- KNaSmTaO5 (space group P4/nmm), (100) surface, 5.7 Å film: DFT-PBEsol total magnetic moment per atom 0.56 μ_B/atom
- Mg₆Pd₅Sn (space group Immm): DFT-PBEsol electronic DOS in a window of about ±0.4 eV centered on the Fermi energy 0.335 states/eV per atom, G_H 34.43 GPa, Hill Young's modulus E_H 91.94 GPa, Voigt-Reuss-Hill Poisson ratio ν_VRH 0.335, aggregate compressional wave velocity V_P 4.561 km/s, shear sound speed (polycrystalline) 2.271 km/s